{"compound": "double perovskite barium lutetium tantalate", "method": "r²SCAN0", "theoretical band gap [eV]": 6.21}
{"compound": "ScMgCsS3", "space_group": "Cmcm, orthorhombic", "system": "temperature: 300, mass of: Cs, mass: 23.0", "method": "Boltzmann equation in r²SCAN, with Cs's mass set to 23", "share of the lattice thermal conductivity that is tunnelling between modes at 300 K by the Boltzmann equation in r2SCAN, with one element's mass changed [%]": 6.94, "share of the heat-carrying phonons' scattering that is by four-phonon collisions at 300 K by the Boltzmann equation in r2SCAN, with one element's mass changed [%]": 13.5, "free path beyond which half of the heat is carried at 300 K by the Boltzmann equation in r2SCAN, with one element's mass changed [nm]": 12.9, "lattice thermal conductivity along a at 300 K by the Boltzmann equation in r2SCAN, with one element's mass changed [W/(m K)]": 4.20, "lattice thermal conductivity along b at 300 K by the Boltzmann equation in r2SCAN, with one element's mass changed [W/(m K)]": 0.89, "lattice thermal conductivity along c at 300 K by the Boltzmann equation in r2SCAN, with one element's mass changed [W/(m K)]": 3.35}
{"compound": "beta-niobium subnitride", "measured": "Nb2N (phase not stated): density 8.33 g/cm³ (300 K, 32.4 at.% N)", "method": "DFT (PBEsol)", "density [g/cm³]": 8.38, "energy above competing phases [meV/atom]": -151, "states at Fermi level [per eV per atom]": 0.38}
{"compound": "Hg2MgSe2S", "space_group": "Cmc21, orthorhombic", "method": "DD-r²SCANH with spin-orbit coupling", "excess of the least direct gap over the band gap by DD-r2SCANH [eV]": 0.00}